* amorphous InGaZnO4, Zn atom (bonded to 4 O; 2.84 Å from the defect) at an O vacancy (charge 0; the missing O was bonded to 1 In, 1 Ga and 2 Zn; nearest metals In at 1.7 Å, Ga at 1.7 Å, Zn at 2.4 Å, Zn at 2.8 Å and In at 3.6 Å): HSE06 on r2SCAN geometries (remark: such values missed their lab check; a learned potential made the glass) QCC C_Q for Zn-67 27.6 MHz